DFT results

formula; space group; case; method; remark; result
(110)-oriented GaP with a clean surface; -; "etch step (*F)(*PH)GaF2 → the surface without it + GaF3(g) (GaF3 leaving; once the site has reacted with 3 HF), 1.25 nm² cell"; HSE06-D3(BJ)//r²SCAN+rVV10; "not checked against measurements; it's only for a move to another site; the saddle may be that of another motion"; "kinetic barrier 0.55 eV; transition-state energy relative to the adsorbed products 0.50 eV; overall activation energy with desorption included, taken as the largest climb from any state to a later one 2.15 eV"
wz-GaN:Ca,Sn with 4.17% Ca and 4.17% Sn as percentages of all cation sites; -; stress-free, one quasi-random Ga44Ca2Sn2N48 cell, lowest unconstrained path found for polarization reversal in 48 formula units; r²SCAN+rVV10; not checked against measurements; ferroelectric switching barrier 108.8 meV per formula unit
substrate-free Hf0.5Zr0.5O2 film with a thickness of 8 cation layers, cut parallel to the (011) plane of the polar Pca21 crystal; -; polar axis c, Hf and Zr in alternate planes, with 2 × (F⁻ added on the positive face and O replaced by F on the negative face) per 37 Å² cell; one-shot HSE06 on r²SCAN+rVV10 orbitals and geometries; "this method missed its lab check; it may have no barrier to the lower form; only metastable; the k-mesh can miss a band edge"; "IE from the bulk valence band edge (P⁺ face) 6.95 eV; ionization energy from the bulk VBM at the negative polar surface 6.72 eV"
hafnium oxide; Pca2_1, #29; La_Hf–Ta_Hf, in its lowest form at each charge; r2SCAN; "its two charges lie on unlike sites or axes; not checked against measurements"; "acceptor ionization energy (0/−) 4.05 eV; dε(0/-1)/dP, referenced to the VBM 13 meV/GPa; d[E_C − ε(0/-1)]/dP -2 meV/GPa"